Within DFT-r2SCAN, the (110) surface of cubic CaZnSn (F-43m, No. 216) (slab thickness = 11.7 Å) is found to have a mean nearest-neighbor separation of 2.810 Å, a film thickness measured between the outermost atomic centers of 10.93 Å and a shortest interatomic contact of 2.568 Å. Within DFT-r2SCAN, the (10-11) surface of rhombohedral ordered Sr₀.₅Ca₀.₅Sn₃ (R-3m, No. 166) (slab thickness = 11.5 Å) is found to have a mean nearest-neighbor separation of 3.150 Å, a film thickness measured between the outermost atomic centers of 9.883 Å and a shortest interatomic contact of 3.028 Å. Within DFT-PBEsol, a (11-20)-cut slab of palladium monotelluride (PdTe) (t ≈ 10 Å, outermost Pd atoms replaced with Fe) is found to have a mean nearest-neighbor separation of 2.591 Å, a vertical height h between the lowest and highest atoms of 8.264 Å and a distance from a substituent to the closest unsubstituted atom of the slab of 2.470 Å. Within DFT-r2SCAN, the (10-10) surface of InBiO2 (R-3m) (8.7 Å film) is found to have a mean nearest-neighbor separation of 2.166 Å, a film thickness measured between the outermost atomic centers of 8.457 Å and a shortest interatomic contact of 2.091 Å. Within DFT-HSE06, the (11-20) surface of hexagonal BaCdOS (P6₃mc, No. 186) (slab thickness = 6.3 Å) is found to have a mean nearest-neighbor separation of 2.275 Å, a film thickness measured between the outermost atomic centers of 4.370 Å and a shortest interatomic contact of 2.058 Å. A (110)-cut slab of Sc₅NiAg₄ (thickness ≈ 9 Å, indices referred to the ordered cell, Cd substituted for the outermost Ag) was studied in DFT-PBEsol, where its mean nearest-neighbor separation equals 2.781 Å, its vertical height h between the lowest and highest atoms equals 7.564 Å and its distance from a substituent to the closest unsubstituted atom of the slab equals 2.908 Å. Within DFT-r2SCAN, the (100) surface of tetragonal Sr₂SnSb₂ (P4/mbm, No. 127) (slab thickness = 12.3 Å) is found to have a mean nearest-neighbor separation of 3.115 Å, a film thickness measured between the outermost atomic centers of 10.64 Å and a shortest interatomic contact of 2.874 Å. Within r2SCAN+rVV10, an atomically thin sheet of monoclinic Mn₂SnS₆ (C2/m, No. 12) (2 monolayers) is found to have a mean nearest-neighbor separation of 2.369 Å, a vertical height h between the lowest and highest atoms of 8.597 Å and an average interlayer spacing of 5.757 Å. The (110) surface of Zr2ZnIn (P4/mmm) (4.3 Å film) was studied in DFT-r2SCAN, where its mean nearest-neighbor separation equals 2.826 Å, its film thickness measured between the outermost atomic centers equals 2.394 Å and its shortest interatomic contact equals 2.669 Å. Within DFT-PBEsol, the (001) surface of monoclinic Fe₃Pt₂Pd (P2/m, No. 10) (slab thickness = 6.5 Å) is found to have a mean nearest-neighbor separation of 2.600 Å, a film thickness measured between the outermost atomic centers of 4.285 Å and a shortest interatomic contact of 2.592 Å. Within DFT-r2SCAN, the (11-20) surface of hexagonal ZrAuIn (P6₃mc, No. 186) (slab thickness = 9.1 Å) is found to have a mean nearest-neighbor separation of 2.754 Å, a film thickness measured between the outermost atomic centers of 7.518 Å and a shortest interatomic contact of 2.680 Å. Within DFT-PBEsol, the (11-20) surface of InSbTe2 (R3m) (10.7 Å film) is found to have a mean nearest-neighbor separation of 2.937 Å, a film thickness measured between the outermost atomic centers of 8.702 Å and a shortest interatomic contact of 2.868 Å. Within r2SCAN+D3(BJ), an atomically thin sheet of monoclinic Hf₃SnS₈ (P2/m, No. 10) (1L nanosheet) is found to have a mean nearest-neighbor separation of 2.535 Å, a vertical height h between the lowest and highest atoms of 3.067 Å, a unit cell dimension a of 3.642 Å and a cell parameter along the b axis of 12.66 Å. The (101) surface of tetragonal Sc₄ZrPd₅ (P4/mmm, No. 123) (slab thickness = 9.5 Å) was studied in DFT-r2SCAN, where its mean nearest-neighbor separation equals 2.721 Å, its film thickness measured between the outermost atomic centers equals 8.666 Å and its shortest interatomic contact equals 2.669 Å. The (100) surface of tetragonal Pd₅Ni₂ (I4/mmm, No. 139) (slab thickness = 6.7 Å) was studied in DFT-PBEsol, where its mean nearest-neighbor separation equals 2.523 Å, its film thickness measured between the outermost atomic centers equals 5.349 Å and its shortest interatomic contact equals 2.319 Å. The (110) surface of tetragonal Sc₃Zn₂In (P4/mmm, No. 123) (slab thickness = 11.7 Å) was studied in DFT-r2SCAN, where its mean nearest-neighbor separation equals 2.883 Å, its film thickness measured between the outermost atomic centers equals 9.546 Å and its shortest interatomic contact equals 2.820 Å. The (0001) surface of rhombohedral Sc₄RhNi₂ (R-3m, No. 166) (slab thickness = 21.6 Å) was studied in DFT-r2SCAN, where its mean nearest-neighbor separation equals 2.694 Å, its film thickness measured between the outermost atomic centers equals 19.95 Å and its shortest interatomic contact equals 2.661 Å. Within DFT-HSE06, the (100) surface of orthorhombic lithium zirconate (Li₂ZrO₃) (Cmmm, No. 65) (slab thickness = 6.3 Å) is found to have a mean nearest-neighbor separation of 1.984 Å, a film thickness measured between the outermost atomic centers of 4.352 Å and a shortest interatomic contact of 1.770 Å. Within DFT-r2SCAN, the (110) surface of Ba2SrMg (P4mm) (12.0 Å film) is found to have a mean nearest-neighbor separation of 3.758 Å, a film thickness measured between the outermost atomic centers of 9.436 Å and a shortest interatomic contact of 3.487 Å. Within DFT-r2SCAN, the (100) surface of tetragonal Nb₂MnSi₂ (P4/mbm, No. 127) (slab thickness = 9.5 Å) (remark: not the ground state) is found to have a mean nearest-neighbor separation of 2.490 Å, a film thickness measured between the outermost atomic centers of 8.449 Å and a shortest interatomic contact of 2.371 Å. Within DFT-PBEsol, the (110) surface of monoclinic In₆P₂As₃Sb (P2/m, No. 10) (slab thickness = 6.9 Å) is found to have a mean nearest-neighbor separation of 2.591 Å, a film thickness measured between the outermost atomic centers of 6.375 Å and a shortest interatomic contact of 2.467 Å. The (110) surface of tetragonal NiAu₄Cu₅ (P4/mmm, No. 123) (slab thickness = 8.2 Å) was studied in DFT-r2SCAN, where its mean nearest-neighbor separation equals 2.568 Å, its film thickness measured between the outermost atomic centers equals 6.102 Å and its shortest interatomic contact equals 2.353 Å. Within DFT-r2SCAN, the (11-20) surface of rhombohedral SrGeF (R-3m, No. 166) (slab thickness = 4.1 Å) is found to have a mean nearest-neighbor separation of 2.404 Å, a film thickness measured between the outermost atomic centers of 2.042 Å and a shortest interatomic contact of 2.394 Å. The (100) surface of monoclinic Sc₅GeTe₅ (C2/m, No. 12) (slab thickness = 18.1 Å) was studied in DFT-r2SCAN, where its mean nearest-neighbor separation equals 2.795 Å, its film thickness measured between the outermost atomic centers equals 16.84 Å and its shortest interatomic contact equals 2.610 Å. The (10-10) surface of trigonal La₃Bi₂Se (P-3m1, No. 164) (slab thickness = 15.7 Å) was studied in DFT-PBEsol, where its mean nearest-neighbor separation equals 3.071 Å, its film thickness measured between the outermost atomic centers equals 14.46 Å and its shortest interatomic contact equals 2.822 Å. Within DFT-HSE06, the (100) surface of tetragonal Y₂VAsO₈ (I-4m2, No. 119) (slab thickness = 7.1 Å) is found to have a mean nearest-neighbor separation of 1.785 Å, a film thickness measured between the outermost atomic centers of 6.128 Å and a shortest interatomic contact of 1.642 Å. Within DFT-HSE06, the (010) surface of monoclinic ordered Cd₀.₈Hg₀.₂S₀.₈Te₀.₂ (Cm, No. 8) (slab thickness = 6.3 Å) is found to have a mean nearest-neighbor separation of 2.519 Å, a film thickness measured between the outermost atomic centers of 5.102 Å and a shortest interatomic contact of 2.450 Å. The (10-11) surface of Sr2CN2F2 (P-3m1) (9.6 Å film) was studied in DFT-HSE06, where its mean nearest-neighbor separation equals 1.930 Å, its film thickness measured between the outermost atomic centers equals 8.117 Å and its shortest interatomic contact equals 1.217 Å. The (110) surface of B1 lead telluride (slab thickness = 6.8 Å) was studied in DFT-r2SCAN, where its mean nearest-neighbor separation equals 3.189 Å, its film thickness measured between the outermost atomic centers equals 4.527 Å and its shortest interatomic contact equals 3.144 Å. The (010) surface of orthorhombic Au₃AgSn₂ (Cmcm, No. 63) (slab thickness = 7.6 Å) was studied in DFT-r2SCAN, where its mean nearest-neighbor separation equals 2.760 Å, its film thickness measured between the outermost atomic centers equals 5.925 Å and its shortest interatomic contact equals 2.739 Å. An atomically thin sheet of monoclinic silicon monotelluride (SiTe) (C2, No. 5) (3 monolayers) was studied in HSE06+D3, where its mean nearest-neighbor separation equals 2.450 Å, its vertical height h between the lowest and highest atoms equals 18.05 Å and its average interlayer spacing equals 7.059 Å. The (010) surface of monoclinic ordered Ga₀.₂Al₀.₈P₀.₄Sb₀.₆ (Cm, No. 8) (slab thickness = 4.2 Å) was studied in DFT-HSE06, where its mean nearest-neighbor separation equals 2.422 Å, its film thickness measured between the outermost atomic centers equals 3.232 Å and its shortest interatomic contact equals 2.287 Å.